DFT results

Crystal & Symmetry & Case & Functional & Remark & Result \\
\hline
amorphous multicomponent oxide with In, Ga and Zn cations in a mole ratio of 2:1:3 & - & O atom (of a hydroxyl; neighbours Zn at 2.03 Å (which has 4 O), In at 2.16 Å (5 O), In at 2.41 Å (6 O); H at 1.019 Å; 1.02 Å from the defect) at interstitial H (charge +1; as a hydroxyl; nearest metals Zn at 2.4 Å, Zn at 2.4 Å, In at 2.7 Å, In at 2.8 Å and In at 2.8 Å) & r²SCAN with a full core hole & such values missed their lab check; a learned potential made the glass & O K-edge XANES onset shift (same atom, with defect minus without) 1.57 eV; shift in the center of gravity of the O K-edge absorption relative to the same atom without the defect 1.40 eV \\
near-interface Si-O bond in HfO$_{2}$/SiO$_{2}$ on Si(110) & - & 1.0 Å into the amorphous SiO2 from interface 1, the upper (110) face of Si against SiO2, total charge 0, reaction: among the atoms of Si-O + HF, a step that breaks O-H and F-H and forms O-H, Si-F, O-Hf and Si-F & r²SCAN+rVV10 & one path at one site in one model; a more direct path may be much lower; not checked against measurements & forward barrier height 0.88 eV; reverse energy barrier 0.44 eV \\
bare cubic TaN(100), distorted & - & surface Ta atom (bonded to 5 N and H, and to C of the adsorbate; 0.7 Å below the adsorbate-free surface's top heavy atom; one of 2 alike) beside intact adsorbed GaMe3, coverage 0.65 per nm² & r²SCAN+rVV10 & the thin slab distorts; the surface is metastable, as it has a lower form & shortest Ta–N bond length 2.18 Å; length of the longest tantalum–nitrogen bond 2.34 Å; internuclear distance of the tantalum-hydrogen bond 2.24 Å; substrate–adsorbate bond distance d(Ta–C) 2.61 Å \\
α-cristobalite SiO$_{2}$(101) slab with single (Q3) silanols at a coverage of 4.9 nm⁻² & - & Ga atom (in C4H10GaO3; bonded to O and C, and to 2 O of the surface) of the adsorbed product of the step O-GaEt2* + O3 → O-GaEt(OOOEt)* (earlier: GaEt3 binds at O-H and loses Et as C2H6), coverage 0.61 per nm² & PBEsol ΔSCF on r²SCAN+rVV10 geometries & not checked against measurements; the product may have lower forms & Ga 2p3/2 core-level binding-energy shift relative to Ga bonded to 3 C in gaseous GaEt3 0.50 eV \\
amorphous In-Ga oxide (In:Ga = 1:2) & - & O atom (neighbours Ga at 1.85 Å (which has 5 O), Ga at 1.89 Å (5 O), In at 2.28 Å (5 O)), defect-free, quenched sample 3, 1 eV broadening, energy scale calibrated to ZnO's measured peak & r²SCAN with a full core hole & such values missed their lab check; a learned potential made the glass & onset energy of the oxygen K-edge NEXAFS spectrum at the 0.25 Mb level 532.37 eV; absorption-weighted mean photon energy ⟨E⟩ at the O K edge from 528 to 548 eV 538.77 eV; X-ray absorption peak energy E$_{p}$ (O K edge, 1st of 4 peaks) 534.1 eV; photon energy of O K-edge absorption peak 2 of 4 536.1 eV; O K-edge photoabsorption peak location (no. 3 of 4) 538.4 eV; E$_{peak}$ (O K-edge XAS, peak 4 of 4) 544.7 eV \\
Ge–Ge bond-breaking reaction of N(CH$_{3}$)$_{4}$⁺/OH⁻ with GeH$_{2}$(OH)-GeH$_{3}$, a cluster model for germanium, in water & - & 3 further explicit waters, etchant at 1 mol/L, its parts already together, associative path & B3LYP-D4/C-PCM & this method missed its lab check; ωB97M-V's barriers for Ge and SiGe are far above those from measured etch rates & free energy rise between the two structures that determine the ωB97M-V barrier (25 °C) 73.1 kJ/mol \\
4H-carborundum & P6$_{3}$mc, No. 186 & ($\mathrm{Be_{Si}}$ + $\mathrm{F_{i}}$) complex, 4H polytype, charge 0, Cs symmetry, atom: the defect's F, with 1 C and 1 Be as neighbours & r²SCAN & - & on-site IFC along the stiffest principal axis (rest of the lattice fixed) 29.0 eV/Å²; on-site force constant along the intermediate principal axis (all other atoms fixed) 10.0 eV/Å²; on-site force constant along the softest direction (all other atoms fixed) 2.54 eV/Å² \\
oxidation of the Ge–Si bond in the SiGe cluster model Ge(OH)$_{3}$-SiH$_{3}$ by ClO⁻ in water & - & 3 further explicit waters, etchant at 1 mol/L, multistep oxidation & PBE0-D3(BJ)/SMD//B3LYP-D4 & this method missed its lab check; the change with temperature is unreliable; only the oxidant's O transfer was searched, and its Cl transfer may be much faster; ωB97M-V's barriers for Ge and SiGe are far above those from measured etch rates & base-10 logarithm of the per-bond Eyring rate in s⁻¹ at 80 °C and an etchant concentration of 1 mol L⁻¹ 6.1 \\
surface reaction Pt(CH$_{2}$CHCH$_{2}$)$_{2}$* + O* ⟶ Pt(CH$_{2}$CHCH$_{2}$)(CH$_{2}$CHCH)* + OH* on the Pt(111) slab & - & - & optB88-vdW//rev-vdW-DF2 & this method puts whole depositions too far uphill & energy of reaction with all species adsorbed separately 0.09 eV \\
hafnium zirconate (HfZrO$_{4}$) & Cmmm, No. 65 & $\mathrm{Ca_{Zr}}$ center & HSE06 & - & shortest Ca–O separation, defect charge +1 2.12 Å; distance of the Ca atom from the lattice site, charge +1 0.35 Å; shortest Ca–O separation, defect charge -2 2.24 Å; distance of the Ca atom from the lattice site, charge -2 0.01 Å \\
amorphous Ga-Zn mixed oxide with a molar Ga-to-Zn ratio of 1:2 & - & O atom (bonded to 2 Ga and 2 Zn; 3.52 Å from the defect) at interstitial H (charge -1; as a hydroxyl; nearest metals Zn at 2.5 Å, Ga at 2.5 Å, Zn at 2.6 Å, Zn at 2.7 Å and Zn at 3.0 Å) & r²SCAN & not checked against measurements; a learned potential made the glass; metals trap two of the electrons, and in HSE06 such forms are almost never as stable as charge +1; includes a lasting rearrangement of the glass; without the cell's charged background, about 0.2 eV higher per unit of positive charge; with the core hole its sign may differ & initial-state contribution to the O 1s binding energy shift from the average over O atoms in the defect-free film 0.54 eV; change in the atom's initial-state O 1s binding energy on introducing the defect 0.43 eV \\
Ni3Si & Pm-3m & Cu on Si's site & optB86b-vdW on r²SCAN geometries & not checked against measurements & dissolution energy of Cu with elemental bulk Cu and Si as reference states 2.23 eV \\
monoclinic ZrO2 & P21/c & Ge on Zr's site next to Ti on Zr's site, charge 0, atom: O with 1 Ge at 1.89 Å and 2 Zr at 2.20 to 2.23 Å, 1.9 Å from the defect & PBEsol ΔSCF on r²SCAN geometries & such values missed their lab check & ΔE$_{B}$(O 1s) relative to the same site in the perfect lattice -0.11 eV; O 1s binding energy minus its site-averaged value in the defect-free lattice 0.12 eV \\
sodium interstitial close to the amorphous Al$_{2}$O$_{3}$/amorphous InGa$_{3}$Zn$_{2}$O$_{8}$ interface & - & 1.5 Å into the amorphous InGa3Zn2O8 from interface 2, bonded to 5 O + 1 Zn at charge +1, Fermi level at the VBM of amorphous InGa3Zn2O8, against bcc Na & r²SCAN & one site in one model; includes a wider rearrangement of the stack; the defect moves or rebonds away from this site; not checked against measurements & defect formation energy in charge state +1 -3.35 eV \\
aluminium arsenide (AlAs) & F$\bar{4}$3m, No. 216 & Al knock-on, bonded to 4 As, 144-atom cell at 0 K, kicked along [0.34 0.92 -1], 49° from pointing at a bonded neighbour, on a line that passes 1.0 Å from the Al atom 3.9 Å ahead & r²SCAN molecular dynamics & not checked against measurements; from the kinematics of one head-on collision with a free atom & minimum incident Xe ion energy to transfer the threshold displacement energy (any surviving defect) 16.8 eV; electron beam energy threshold for any lasting displacement damage 106 keV \\
La$_{2}$O$_{3}$ in the amorphous state & - & reaction La-O + NH3 → La-NH2 + H-O of one molecule with one La-O bond, at one 2.36 Å bond picked as typical, with the attacked La bonded to 6 O, and the leaving O to 4 La at angles of 100°, 120° and 133° to the bond & r²SCAN on r²SCAN+rVV10 geometries & the same calculation in r2SCAN+rVV10 missed its lab check on reaction energies; a learned potential made the glass; other bonds change too; the search is unsure in glasses with a metal; the attacked bond doesn't fully break & net reaction energy E$_{rxn}$ (reference: molecule in vacuum and empty glass matrix, negative values favorable) 0.67 eV \\